Simulation summary

Formula, System, Functional, Remark, Result
two-atom system of uncharged B and Pt in free space, "lowest electronic state found, spin-unrestricted", scalar-relativistic Hartree-Fock, unlike r2SCAN's, net number of unpaired spins at a separation of 0.3 Å 3
two-atom system of uncharged He and Zr in free space, "lowest electronic state found, spin-unrestricted", scalar-relativistic r²SCAN, -, net number of unpaired spins at a separation of 2.2 Å 4; net number of unpaired spins at a separation of 2.4 Å 4
two-atom system of uncharged Ca and Nb in free space, "lowest electronic state found, spin-unrestricted", scalar-relativistic r²SCAN, -, net number of unpaired spins at a separation of 1.2 Å 3; net number of unpaired spins at a separation of 1.3 Å 3; net number of unpaired spins at a separation of 1.4 Å 3; net number of unpaired spins at a separation of 1.5 Å 3; net number of unpaired spins at a separation of 1.6 Å 3; net number of unpaired spins at a separation of 1.8 Å 5
two-atom system of uncharged Y and Pb in free space, "lowest electronic state found, spin-unrestricted", scalar-relativistic PBE0, unlike r2SCAN's, net number of unpaired spins at a separation of 2.6 Å 3
two-atom system of uncharged Kr and Ta in free space, "lowest electronic state found, spin-unrestricted", scalar-relativistic r²SCAN, -, net number of unpaired spins at a separation of 0.8 Å 1; net number of unpaired spins at a separation of 0.9 Å 1; net number of unpaired spins at a separation of 1 Å 1; net number of unpaired spins at a separation of 1.1 Å 1; net number of unpaired spins at a separation of 1.2 Å 1; net number of unpaired spins at a separation of 1.3 Å 1
two-atom system of uncharged Kr and In in free space, "lowest electronic state found, spin-unrestricted", scalar-relativistic PBE0, unlike r2SCAN's, net number of unpaired spins at a separation of 0.6 Å 1
two-atom system of uncharged Na and Rb in free space, "lowest electronic state found, spin-unrestricted", scalar-relativistic MP2, unlike r2SCAN's, net number of unpaired spins at a separation of 0.3 Å 2; net number of unpaired spins at a separation of 0.35 Å 2; net number of unpaired spins at a separation of 0.4 Å 2; net number of unpaired spins at a separation of 0.45 Å 2; net number of unpaired spins at a separation of 0.5 Å 2; net number of unpaired spins at a separation of 0.6 Å 2
two-atom system of uncharged Ge and Rb in free space, "lowest electronic state found, spin-unrestricted", scalar-relativistic PBE0, unlike r2SCAN's, net number of unpaired spins at a separation of 0.5 Å 1; net number of unpaired spins at a separation of 2.2 Å 1
two-atom system of uncharged Y and Lu in free space, "lowest electronic state found, spin-unrestricted", scalar-relativistic r²SCAN, -, net number of unpaired spins at a separation of 2.4 Å 4; net number of unpaired spins at a separation of 2.6 Å 4
two-atom system of uncharged Na and Tl in free space, "lowest electronic state found, spin-unrestricted", scalar-relativistic r²SCAN, -, net number of unpaired spins at a separation of 1.3 Å 2; net number of unpaired spins at a separation of 1.4 Å 2; net number of unpaired spins at a separation of 1.5 Å 2; net number of unpaired spins at a separation of 1.6 Å 2; net number of unpaired spins at a separation of 1.8 Å 2; net number of unpaired spins at a separation of 2 Å 2
two-atom system of uncharged Y and Hg in free space, "lowest electronic state found, spin-unrestricted", scalar-relativistic ωB97M-V, unlike r2SCAN's, net number of unpaired spins at a separation of 0.6 Å 3; net number of unpaired spins at a separation of 0.7 Å 1; net number of unpaired spins at a separation of 2.2 Å 1; net number of unpaired spins at a separation of 2.4 Å 1
two-atom system of uncharged Ne and Re in free space, "lowest electronic state found, spin-unrestricted", scalar-relativistic r²SCAN, -, net number of unpaired spins at a separation of 2 Å 5; net number of unpaired spins at a separation of 2.2 Å 5; net number of unpaired spins at a separation of 2.4 Å 5; net number of unpaired spins at a separation of 2.6 Å 5; net number of unpaired spins at a separation of 2.8 Å 5; net number of unpaired spins at a separation of 3 Å 5
two-atom system of uncharged Ar and Cd in free space, "lowest electronic state found, spin-unrestricted", scalar-relativistic Hartree-Fock, the basis may hold a barely bound electron too tightly; unlike r2SCAN's, net number of unpaired spins at a separation of 0.45 Å 2
an isolated pair of neutral Zr and Ag atoms, "lowest electronic state found, spin-unrestricted", scalar-relativistic r²SCAN, -, net number of unpaired spins at a separation of 1.4 Å 3; net number of unpaired spins at a separation of 1.5 Å 3; net number of unpaired spins at a separation of 1.6 Å 3; net number of unpaired spins at a separation of 1.8 Å 3; net number of unpaired spins at a separation of 2 Å 3; net number of unpaired spins at a separation of 2.2 Å 3
two-atom system of uncharged Ru and Ag in free space, "lowest electronic state found, spin-unrestricted", scalar-relativistic r²SCAN, -, net number of unpaired spins at a separation of 1.6 Å 3; net number of unpaired spins at a separation of 1.8 Å 3; net number of unpaired spins at a separation of 2 Å 3; net number of unpaired spins at a separation of 2.2 Å 3; net number of unpaired spins at a separation of 2.4 Å 3
isolated system of two neutral cadmium atoms, "lowest electronic state found, spin-unrestricted", scalar-relativistic r²SCAN, "spin-contaminated, so the true ground state's may differ", net number of unpaired spins at a separation of 0.6 Å 0.00
two-atom system of uncharged Mn and La in free space, "lowest electronic state found, spin-unrestricted", scalar-relativistic Hartree-Fock, unlike r2SCAN's, net number of unpaired spins at a separation of 0.4 Å 2; net number of unpaired spins at a separation of 0.45 Å 2; net number of unpaired spins at a separation of 1.3 Å 2; net number of unpaired spins at a separation of 1.4 Å 2; net number of unpaired spins at a separation of 1.5 Å 2
an isolated pair of neutral Zn and Ru atoms, "lowest electronic state found, spin-unrestricted", scalar-relativistic ωB97M-V, unlike r2SCAN's, net number of unpaired spins at a separation of 2.2 Å 2; net number of unpaired spins at a separation of 2.4 Å 2
an isolated pair of neutral Si and Ru atoms, "lowest electronic state found, spin-unrestricted", scalar-relativistic CCSD(T), unlike r2SCAN's, net number of unpaired spins at a separation of 0.5 Å 0.00; net number of unpaired spins at a separation of 1.5 Å 0.00
isolated system of two neutral scandium atoms, "lowest electronic state found, spin-unrestricted", scalar-relativistic MP2, unlike r2SCAN's, net number of unpaired spins at a separation of 0.9 Å 2; net number of unpaired spins at a separation of 1.4 Å 0.00; net number of unpaired spins at a separation of 1.5 Å 0.00; net number of unpaired spins at a separation of 1.6 Å 0.00; net number of unpaired spins at a separation of 2 Å 0.00; net number of unpaired spins at a separation of 2.2 Å 0.00
two-atom system of uncharged Mo and Ba in free space, "lowest electronic state found, spin-unrestricted", scalar-relativistic CCSD(T), unlike r2SCAN's, net number of unpaired spins at a separation of 1.2 Å 0.00; net number of unpaired spins at a separation of 1.5 Å 2; net number of unpaired spins at a separation of 1.6 Å 2; net number of unpaired spins at a separation of 1.8 Å 2
an isolated pair of neutral Sr and Hg atoms, "lowest electronic state found, spin-unrestricted", scalar-relativistic MP2, unlike r2SCAN's, net number of unpaired spins at a separation of 0.6 Å 2; net number of unpaired spins at a separation of 2.4 Å 0.00
an isolated pair of neutral W and Ir atoms, "lowest electronic state found, spin-unrestricted", scalar-relativistic r²SCAN, -, net number of unpaired spins at a separation of 1 Å 3; net number of unpaired spins at a separation of 1.1 Å 3; net number of unpaired spins at a separation of 1.2 Å 3; net number of unpaired spins at a separation of 1.3 Å 3; net number of unpaired spins at a separation of 1.4 Å 3; net number of unpaired spins at a separation of 1.5 Å 3
two-atom system of uncharged As and Pd in free space, "lowest electronic state found, spin-unrestricted", scalar-relativistic LDA, unlike r2SCAN's, net number of unpaired spins at a separation of 1.4 Å 1; net number of unpaired spins at a separation of 1.5 Å 1; net number of unpaired spins at a separation of 2 Å 1; net number of unpaired spins at a separation of 2.2 Å 1
two-atom system of uncharged S and W in free space, "lowest electronic state found, spin-unrestricted", scalar-relativistic CCSD(T), unlike r2SCAN's, net number of unpaired spins at a separation of 0.7 Å 0.00; net number of unpaired spins at a separation of 1.3 Å 2; net number of unpaired spins at a separation of 1.4 Å 2; net number of unpaired spins at a separation of 1.5 Å 2; net number of unpaired spins at a separation of 1.6 Å 2
two-atom system of uncharged Cl and Ca in free space, "lowest electronic state found, spin-unrestricted", scalar-relativistic PBE0, unlike r2SCAN's, net number of unpaired spins at a separation of 1 Å 1
two-atom system of uncharged Cr and Lu in free space, "lowest electronic state found, spin-unrestricted", scalar-relativistic MP2, unlike r2SCAN's, net number of unpaired spins at a separation of 1.5 Å 1; net number of unpaired spins at a separation of 1.8 Å 5; net number of unpaired spins at a separation of 2.4 Å 7
two-atom system of uncharged Ne and Rh in free space, "lowest electronic state found, spin-unrestricted", scalar-relativistic r²SCAN, -, net number of unpaired spins at a separation of 0.2 Å 1; net number of unpaired spins at a separation of 0.25 Å 1; net number of unpaired spins at a separation of 0.3 Å 1; net number of unpaired spins at a separation of 0.35 Å 1; net number of unpaired spins at a separation of 0.4 Å 1; net number of unpaired spins at a separation of 0.45 Å 1
two-atom system of uncharged Na and I in free space, "lowest electronic state found, spin-unrestricted", scalar-relativistic r²SCAN, -, net number of unpaired spins at a separation of 1.1 Å 0.00; net number of unpaired spins at a separation of 1.2 Å 0.00; net number of unpaired spins at a separation of 1.3 Å 0.00; net number of unpaired spins at a separation of 1.4 Å 0.00; net number of unpaired spins at a separation of 1.5 Å 0.00; net number of unpaired spins at a separation of 1.6 Å 0.00
two-atom system of uncharged P and W in free space, "lowest electronic state found, spin-unrestricted", scalar-relativistic r²SCAN, -, net number of unpaired spins at a separation of 0.6 Å 1; net number of unpaired spins at a separation of 0.7 Å 1; net number of unpaired spins at a separation of 0.8 Å 1; net number of unpaired spins at a separation of 0.9 Å 1; net number of unpaired spins at a separation of 1 Å 1; net number of unpaired spins at a separation of 1.1 Å 1
two-atom system of uncharged B and V in free space, "lowest electronic state found, spin-unrestricted", scalar-relativistic Hartree-Fock, unlike r2SCAN's, net number of unpaired spins at a separation of 0.8 Å 2; net number of unpaired spins at a separation of 1.5 Å 4; net number of unpaired spins at a separation of 1.6 Å 6
two-atom system of uncharged Fe and Co in free space, "lowest electronic state found, spin-unrestricted", scalar-relativistic r²SCAN, -, net number of unpaired spins at a separation of 1.3 Å 3; net number of unpaired spins at a separation of 1.4 Å 5; net number of unpaired spins at a separation of 1.5 Å 5; net number of unpaired spins at a separation of 1.6 Å 5; net number of unpaired spins at a separation of 1.8 Å 5; net number of unpaired spins at a separation of 2 Å 7